Simulation summary

Q: What does HSE06+D3 give for C8H10 in P21/c (at 4 GPa)?
A: The calculated bandgap energy is 4.94 eV.

Task: estimate the r²SCAN+D3(BJ) result for SrIn₂O₄ in I4/mmm, #139.
Answer: lattice parameter along the a axis 3.248 Å, lattice constant c 18.19 Å, mass density 6.598 g/cm3 and average distance from each atom to its closest neighbor 2.122 Å